Computed values

An O atom (bonded to 2 In, 1 Ga and 1 Zn; 3.99 Å from the defect) at interstitial H (charge -1; as a hydroxyl; nearest metals Zn at 2.2 Å, Zn at 2.4 Å, In at 2.8 Å, Ga at 2.9 Å and Zn at 3.1 Å) in amorphous InGaZnO4 was studied in r2SCAN (remark: such values missed their lab check; a learned potential made the glass; metals trap two of the electrons, and in HSE06 such forms are almost never as stable as charge +1; includes a lasting rearrangement of the glass), where its ¹⁷O C_Q equals -2.93 MHz and its electric field gradient asymmetry parameter equals 0.85.